First-principles data

Compound  System  Method  Remark  Initial-state ΔBE(In 1s) vs. the In mean in the defect-free film [eV]  Initial-state In 1s core-level binding energy shift relative to the same atom in the defect-free structure [eV]
a-InGaZnO4 (low density, 5.24 g/cc)  In atom (bonded to 6 O; to 5 O without the defect; 2.72 Å from the defect) at interstitial H (charge -1; as a hydroxyl; nearest metals Zn at 2.4 Å, Ga at 2.6 Å, In at 2.6 Å, In at 2.7 Å and Ga at 2.9 Å)  DFT (r2SCAN)  not checked against measurements; a learned potential made the glass; metals trap two of the electrons, and in HSE06 such forms are almost never as stable as charge +1; without the cell's charged background, about 0.2 eV higher per unit of positive charge; with the core hole its sign may differ  -0.54  0.12